Simulation summary

the surface reaction CH₃CH(CH₃)NCHCNCH(CH₃)CH₃_ads → CH₃CH(CH₃)NCHC_ads + CH₃CH(CH₃)N_ads on CoSi₂(111), Si termination was studied in rev-vdW-DF2 (remark: not checked against measurements), where its reaction energy for separately adsorbed reactants and products equals 0.50 eV.